Relaxed structures from a DFT study of a Ga dangling bond (backed by three As) near the interface of Al2O3 on In0.5Ga0.5As(110)

They can include metastable forms and reference structures, such as a clean host or a free molecule. Learned potentials proposed many of the starting structures, and made any amorphous part.

A reaction's end (Al60As54Ga30H5In24O90, charge +1), relaxed in r2SCAN:
263
Lattice="11.849 0 0 0 12.4576 0 0.4713 -0.3127 30.4117" pbc="T T T"
As 1.632 4.154 0.119
As 1.547 8.304 0.147
As 7.367 8.251 0.157
As 1.648 0.011 0.297
As 7.906 4.124 0.361
Ga 2.981 6.271 0.404
Ga 9.139 1.845 0.607
Ga 8.937 6.48 0.651
Ga 8.944 10.035 0.706
Ga 2.8 2.138 0.778
Ga 2.746 10.324 0.763
As 7.731 12.275 0.794
H 8.527 12.291 2.084
In 0.235 4.126 2.351
In 0.268 8.248 2.442
In 6.48 3.752 2.503
H 4.854 5.021 2.492
In 6.134 8.231 2.466
In 0.198 12.361 2.491
As 10.503 2.025 2.624
As 4.455 2.099 2.605
As 10.46 6.205 2.551
As 4.205 6.408 2.587
As 4.399 10.227 2.584
As 10.443 10.262 2.629
In 5.846 12.361 2.697
As 1.748 -0.042 4.62
As 1.687 4.122 4.579
Ga 9.086 6.221 4.635
As 7.651 8.245 4.605
As 1.698 8.271 4.645
Ga 9.049 1.994 4.673
Ga 3.078 2.073 4.719
As 7.73 4.119 4.713
Ga 3.032 6.198 4.75
Ga 3.083 10.324 4.694
Ga 9.008 10.329 4.655
As 7.606 12.407 4.67
In 0.149 -0.053 6.707
As 10.387 2.009 6.738
In 0.119 4.098 6.692
As 4.453 6.177 6.742
As 10.379 6.178 6.731
In 6.06 8.247 6.71
In 11.942 8.274 6.717
As 4.47 10.327 6.72
As 10.36 10.354 6.713
In 6.057 -0.045 6.791
As 4.446 2.025 6.767
In 6.037 4.097 6.758
As 1.721 -0.052 8.794
Ga 3.062 2.038 8.844
Ga 9.015 2.027 8.825
As 1.696 4.105 8.787
As 7.652 4.101 8.818
Ga 3.063 6.18 8.795
Ga 9.014 6.18 8.818
As 1.706 8.261 8.774
As 7.66 8.255 8.78
Ga 3.083 10.328 8.775
Ga 9.007 10.347 8.79
As 7.646 -0.038 8.853
As 4.455 6.168 10.82
As 4.479 10.324 10.793
As 10.358 10.336 10.842
In 6.028 -0.029 10.929
In 11.969 -0.046 10.88
As 4.43 2.033 10.91
As 10.363 2.03 10.899
In 6.048 4.093 10.91
In 11.974 4.092 10.903
As 10.377 6.173 10.89
In 6.052 8.236 10.86
In 11.969 8.262 10.876
As 1.757 -0.084 12.929
Ga 3.106 6.174 12.878
As 1.755 8.259 12.914
Ga 3.153 10.324 12.861
Ga 8.907 10.357 12.852
As 7.585 -0.009 13.02
Ga 3.105 2.009 13.024
Ga 8.975 2.034 12.979
As 1.759 4.095 12.957
As 7.604 4.113 13.019
Ga 8.993 6.174 12.964
As 7.613 8.232 12.954
In 11.846 -0.111 14.868
In 11.937 8.33 14.948
As 10.259 10.294 14.854
As 4.57 10.393 14.867
As 10.449 2.048 14.976
In 12.035 4.101 15.046
As 4.375 6.167 14.981
As 10.429 6.174 14.994
In 5.995 8.218 15.042
In 5.998 4.09 15.138
As 4.448 2.002 15.153
In 6.222 -0.004 15.314
Ga 2.607 6.466 16.688
Ga 3.019 10.325 16.734
As 1.604 -0.082 16.916
Ga 8.91 10.271 16.919
Ga 2.793 2.038 17.015
As 7.919 3.838 16.984
Ga 9.013 6.03 17.005
As 1.38 8.499 17.15
As 7.568 8.068 17.16
Ga 9.588 1.769 17.304
As 1.499 4.268 17.32
As 7.802 -0.015 17.438
H 3.991 10.454 17.976
H 7.163 3.988 18.289
O 3.583 6.637 18.323
O 10.323 9.985 18.274
O 10.811 2.815 18.442
O 9.972 5.541 18.845
O 3.397 1.444 18.89
O 10.459 0.482 19.022
O 4.977 4.058 19.128
Al 11.336 4.431 19.078
Al 10.975 11.34 19.191
Al 2.099 0.135 19.279
Al 3.786 5.276 19.393
Al 3.857 7.838 19.578
Al 7.032 8.435 19.604
O 5.156 9.017 19.57
Al 9.732 9.095 19.71
O 8.041 9.864 19.675
O 0.782 11.176 19.721
O 8.755 7.653 19.862
Al 11.163 1.817 19.951
Al 4.021 2.674 19.983
O 6.259 11.554 20.061
O 2.773 4.074 20.228
Al 8.995 6.02 20.241
O 3.191 11.275 20.244
O 1.101 1.356 20.263
O 2.291 8.361 20.347
Al 4.846 10.604 20.318
O 5.929 2.288 20.406
Al 6.241 4.005 20.382
O 0.707 5.696 20.408
O 7.343 5.378 20.528
O 4.514 6.487 20.522
Al 1.875 10.103 20.527
Al 6.308 0.664 20.749
O 10.939 3.6 20.728
O 11.274 8.533 20.66
O 10.062 10.741 20.753
Al 8.093 11.189 20.756
Al 0.78 7.389 20.887
O 8.039 0.516 21.098
O 6.691 7.937 21.381
Al 1.655 4.607 21.488
Al 5.936 6.309 21.599
O 10.664 1.184 21.68
O 3.546 2.135 21.67
Al 1.855 1.777 21.788
O 5.446 4.484 21.913
O 9.819 5.926 21.863
Al 11.165 9.947 21.964
O 5.242 0.404 22.077
O 1.174 9.963 22.145
O 4.968 10.174 22.095
Al 9.005 1.397 22.221
Al 10.204 4.193 22.231
O 7.75 10.474 22.389
O 1.137 3.191 22.521
Al 6.447 9.243 22.535
O 8.737 3.133 22.599
O 2.618 5.431 22.714
O 0.562 7.078 22.703
Al 11.467 0.413 23.048
O 1.415 0.491 22.956
Al 4.819 1.967 22.988
Al 10.619 7.149 22.988
O 5.195 6.583 23.169
O 10.408 8.877 23.174
Al 4.753 11.594 23.228
Al 4.319 5.019 23.329
O 11.024 11.236 23.294
O 8.925 0.428 23.705
O 11.123 4.377 23.713
Al 1.953 9.657 23.701
O 2.884 8.176 23.821
O 6.445 1.959 23.888
Al 1.955 6.615 23.902
Al 7.945 11.373 23.942
O 4.27 3.409 24.044
Al 7.59 3.296 24.1
O 3.197 10.889 24.124
O 4.091 0.732 24.164
O 6.127 8.732 24.173
O 6.245 11.672 24.195
Al 0.461 2.987 24.292
O 11.177 1.548 24.362
Al 4.521 7.644 24.394
Al 2.345 0.558 24.481
O 10.117 6.708 24.614
Al 10.705 10.032 24.592
O 6.92 4.746 24.656
O 3.595 6.023 24.909
O 0.687 9.675 24.904
O 2.055 2.229 24.967
O 8.852 10.261 24.956
Al 9.504 1.268 25.215
Al 11.223 5.33 25.249
Al 6 0.667 25.26
O 8.817 2.909 25.341
O 0.9 6.388 25.379
Al 3.693 2.78 25.576
O 12.077 3.834 25.853
Al 6.547 8.51 25.888
O 2.056 -0.208 26.037
O 7.71 0.458 25.955
Al 3.319 11.01 25.956
O 7.515 7.011 26.068
Al 9.266 7.03 26.145
O 4.815 8.174 26.122
O 5.023 1.803 26.345
Al 6.842 5.311 26.284
O 4.916 11.454 26.321
O 10.766 10.318 26.374
Al 3.782 5.607 26.636
O 2.995 3.983 26.736
O 10.189 5.645 26.754
O 2.515 9.7 26.817
Al 0.652 9.94 26.754
Al 8.971 10.092 26.78
O 10.082 1.4 26.871
O 7.126 9.812 26.929
Al 8.976 3.041 27.139
O 5.37 5.431 27.093
Al 1.181 6.811 27.12
Al 1.321 3.665 27.233
O 9.445 8.364 27.283
O 2.896 6.955 27.436
O 7.726 4.303 27.481
Al 3.733 8.56 27.511
O 12.147 8.268 27.566
Al 7.908 0.327 27.715
Al 5.744 10.723 27.699
Al 1.761 0.319 27.801
O 0.945 1.973 27.808
O 0.742 5.266 27.938
O 0.504 11.455 27.954
O 9.067 11.459 27.979
Al 4.963 1.205 28.084
Al 11.088 1.851 28.218
O 6.276 -0.132 28.306
O 3.386 0.574 28.257
O 8.027 1.98 28.257
O 10.396 3.497 28.302
Al 10.857 5.199 28.333
O 4.724 9.571 28.5
Al 10.67 8.245 28.606
Al 6.941 3.308 28.835
Al 10.725 11.467 28.755
O 5.422 2.558 29.056
O 10.516 6.594 29.347
O 10.708 0.701 29.488
O 10.583 9.805 29.479
H 4.624 5.95 29.777
